Ti$_9$SnO$_{20}$ (space group C2/m, #12) / r2SCAN / heat of formation: -3.16 eV atom⁻¹
AgInZrS$_4$ (space group Imma, #74) / HSE06+SOC / intrinsic S$_{aa}$(900 K): -13 uV/K / undoped b-axis Seebeck coefficient at 900 K: -419 uV/K / intrinsic S$_{cc}$(900 K): -439 uV/K
Sn(SO$_3$)$_2$ (space group P2$_1$/c, #14) / r2SCAN / maximum phonon frequency: 1048 cm⁻¹ / highest zone-center longitudinal optical phonon frequency: 1048 cm⁻¹ / average phonon wavenumber: 439 cm⁻¹ / equivalent Debye temperature for the first phonon frequency moment: 843 K / width of the largest phonon bandgap: 142 cm⁻¹ / phonon zero-point energy E$_{ZP}$: 81.7 meV/atom
YbAuBi (space group P63mc), electrons / r2SCAN+SOC (remark: The undoped crystal's own electrons and holes change the coefficient by 10 μV/K or more up to 10²¹ per cm³ at 300 K, up to 10²¹ at 600 K and up to 10²¹ at 900 K, and the second set's often at heavier doping and lower temperature too. Those values hang on the overlap, and on giving electrons and holes the same relaxation time. r2SCAN can close a real gap) / thermopower at 600 K for a doping level of 1e+18 cm⁻³: -105 uV/K / thermopower at 600 K for a doping level of 1e+19 cm⁻³: -105 uV/K / thermopower at 600 K for a doping level of 1e+20 cm⁻³: -104 uV/K / thermopower at 600 K for a doping level of 1e+21 cm⁻³: -90 uV/K